DFT results

Crystal	System	Method	Remark	Result
W (110), bare	tricarbonyl(2,3-dimethylbutadiene)ruthenium adsorbed, cell footprint 1.13 nm²	transition-state theory on rev-vdW-DF2//r²SCAN+rVV10	this method missed its lab check on desorption	Arrhenius Ea for molecular desorption at 250 °C 5.04 eV; log10 of the molecular desorption rate constant in s⁻¹ at 150 °C -38.3; log10 of the molecular desorption rate constant in s⁻¹ at 250 °C -26.8; log10 of the molecular desorption rate constant in s⁻¹ at 350 °C -19.1; log10 of the molecular desorption rate constant in s⁻¹ at 450 °C -13.5
amorphous Si3N4 with 4.3 NH2 and 4.3 NH per nm²	bis(ethylcyclopentadienyl)ruthenium adsorbed on a full inhibitor layer of dichlorodimethylsilane (bound by SiMe2Cl2 + H* → SiC2H6Cl* + HCl; 2.6 per nm²), 1.16 nm² cell	transition-state theory on rev-vdW-DF2//r²SCAN+rVV10	not checked against measurements; one patch of a glass that a learned potential made; the slab has a lower form; with estimated vibrations	Arrhenius Ea for molecular desorption at 250 °C 0.64 eV; log10 of the molecular desorption rate constant in s⁻¹ at 150 °C 10.6; log10 of the molecular desorption rate constant in s⁻¹ at 250 °C 12.1; log10 of the molecular desorption rate constant in s⁻¹ at 350 °C 13.0
methylated amorphous SiO2 (a model of SiOCH), with 2.8 Si-CH3 and 1.4 OH per nm²	CF3C2H4SH adsorbed, 1.45 nm² cell	transition-state theory on HSE06-D3(BJ)//r²SCAN+rVV10	not checked against measurements; one patch of a glass that a learned potential made; the slab may have a lower form	Arrhenius Ea for molecular desorption at 250 °C 0.62 eV; log10 of the molecular desorption rate constant in s⁻¹ at 150 °C 9.9; log10 of the molecular desorption rate constant in s⁻¹ at 250 °C 11.3; log10 of the molecular desorption rate constant in s⁻¹ at 350 °C 12.3; log10 of the molecular desorption rate constant in s⁻¹ at 450 °C 12.9
Ru (0001), bare	MoCl5 adsorbed on a full inhibitor layer of trimethoxy(propyl)silane (bound by Si(nPr)(OMe)3 → SiC6H15O3* + ½ H2; 1.9 per nm²), cell footprint 1.57 nm²	transition-state theory on r²SCAN+rVV10	not checked against measurements; the inhibitors move aside, over an unknown barrier; with estimated vibrations	Arrhenius Ea for molecular desorption at 400 °C 4.51 eV; log10(ν_des / s⁻¹) for desorption of the intact molecule at 400 °C 18.6; log10 of the molecular desorption rate constant in s⁻¹ at 250 °C -24.9; log10 of the molecular desorption rate constant in s⁻¹ at 400 °C -15.2; log10 of the molecular desorption rate constant in s⁻¹ at 550 °C -9.0
amorphous HfO2 with 6.7 OH per nm²	MoCl5 adsorbed on a full inhibitor layer of aniline (bound by aniline + OH* → C6H6N* + H2O; 4.2 per nm²), less one molecule per cell,, 1.19 nm² cell	transition-state theory on optB88-vdW//r²SCAN+rVV10	not checked against measurements; one patch of a glass that a learned potential made; with estimated vibrations	Arrhenius Ea for molecular desorption at 400 °C 1.56 eV; log10 of the molecular desorption rate constant in s⁻¹ at 250 °C 4.3; log10 of the molecular desorption rate constant in s⁻¹ at 400 °C 7.7; log10 of the molecular desorption rate constant in s⁻¹ at 550 °C 9.8
OH-terminated amorphous Al₂O₃ (7.2 OH nm⁻²)	Mo(CO)6 adsorbed on a full inhibitor layer of methanethiol (bound by MeSH + OH* → CH3S* + H2O; 4.5 per nm²), cell footprint 1.11 nm²	transition-state theory on r²SCAN+rVV10	not checked against measurements; one patch of a glass that a learned potential made; the slab has a lower form; with estimated vibrations	Arrhenius Ea for molecular desorption at 250 °C 0.57 eV; log10(ν_des / s⁻¹) for desorption of the intact molecule at 250 °C 16.4; log10 of the molecular desorption rate constant in s⁻¹ at 150 °C 9.6; log10 of the molecular desorption rate constant in s⁻¹ at 250 °C 10.9; log10 of the molecular desorption rate constant in s⁻¹ at 350 °C 11.8
bare Mo(110)	MoCl5 adsorbed on a full inhibitor layer of aniline (bound by aniline → C6H6N* + ½ H2; 2.6 per nm²), 1.54 nm² cell	transition-state theory on optB88-vdW//r²SCAN+rVV10	not checked against measurements; each molecule is taken to wait as the bound ion; the adsorbed precursor is ionized, so this holds only at about one per cell; with estimated vibrations	Arrhenius Ea for molecular desorption at 400 °C 1.95 eV; log10 of the molecular desorption rate constant in s⁻¹ at 250 °C -2.0; log10 of the molecular desorption rate constant in s⁻¹ at 400 °C 2.3; log10 of the molecular desorption rate constant in s⁻¹ at 550 °C 4.9
TiN(111) + 1 ML O (next-layer N sites) + 1/3 ML H (on O)	Hf(NO3)4 adsorbed, cell footprint 0.93 nm²	transition-state theory on r²SCAN+rVV10	not checked against measurements; includes a rearrangement of the surface	Arrhenius Ea for molecular desorption at 250 °C 1.88 eV; log10(ν_des / s⁻¹) for desorption of the intact molecule at 250 °C 20.2; log10 of the molecular desorption rate constant in s⁻¹ at 150 °C -2.1; log10 of the molecular desorption rate constant in s⁻¹ at 250 °C 2.2; log10 of the molecular desorption rate constant in s⁻¹ at 350 °C 5.0; log10 of the molecular desorption rate constant in s⁻¹ at 450 °C 7.1
Cu₂O(100) with 5.6 bridging OH per 100 Å² (model for the native oxide on copper)	H2O adsorbed on a full inhibitor layer of acetylacetone (enol) (bound by Hacac + OH* → C5H7O2* + H2O; 2.8 per nm²), cell footprint 1.43 nm²	transition-state theory on r²SCAN+rVV10	this method missed its lab check on layers' densities and losses	Arrhenius Ea for molecular desorption at 250 °C 0.44 eV; log10(ν_des / s⁻¹) for desorption of the intact molecule at 250 °C 16.3; log10 of the molecular desorption rate constant in s⁻¹ at 150 °C 11.1; log10 of the molecular desorption rate constant in s⁻¹ at 250 °C 12.1; log10 of the molecular desorption rate constant in s⁻¹ at 350 °C 12.8
Cu (111), bare	tetrakis(tert-butoxo)hafnium adsorbed on a full inhibitor layer of pyridine (bound by pyridine → C5H4N* + ½ H2; 4.7 per nm²), less one molecule per cell,, cell footprint 1.48 nm²	transition-state theory on r²SCAN+rVV10	not checked against measurements; with estimated vibrations	Arrhenius Ea for molecular desorption at 250 °C 0.86 eV; log10(ν_des / s⁻¹) for desorption of the intact molecule at 250 °C 20.8; log10 of the molecular desorption rate constant in s⁻¹ at 150 °C 10.6; log10 of the molecular desorption rate constant in s⁻¹ at 250 °C 12.6
amorphous Ta2O5 with 4.7 OH per nm²	bis(ethylcyclopentadienyl)ruthenium adsorbed on a full inhibitor layer of (dimethylamino)trimethylsilane (bound by SiMe3(NMe2) + H* → SiC3H9* + C2H7N; 3.9 per nm²), 1.27 nm² cell	transition-state theory on HSE06-D3(BJ)//r²SCAN+rVV10	not checked against measurements; crowded by its periodic images; one patch of a glass that a learned potential made; the slab has a lower form; with estimated vibrations	Arrhenius Ea for molecular desorption at 250 °C 0.74 eV; log10 of the molecular desorption rate constant in s⁻¹ at 150 °C 9.4; log10 of the molecular desorption rate constant in s⁻¹ at 250 °C 11.1; log10 of the molecular desorption rate constant in s⁻¹ at 350 °C 12.2